{"formula": "InGaNAs", "sg": "R3m", "xc": "vdW-DF", "remark": "without LO-TO splitting", "highest phonon wavenumber at q = 0 (without LO–TO splitting) [cm^-1]": 445}
{"formula": "B2 CoFe", "sg": "Pm-3m", "case": "-3.6% biaxial strain in the (001) plane", "xc": "DFT-PBE", "softest optical mode frequency at q = 0 (negative if unstable) [cm^-1]": 255.9}